VS2H (R3m) | DD-RSH-CAM | calculated smallest direct gap: 2.747 eV
delafossite CuInO2 | r²SCAN+D3(BJ)+SOC | calculated smallest direct gap: 1.152 eV
CdTe (P6422) | PBE0 | calculated smallest direct gap: 1.566 eV; vs observed: CdTe (cubic, F-43m): band gap = 1.45 eV
Mg6SnO8 (Fm-3m) | DD-PBE0 | calculated smallest direct gap: 6.873 eV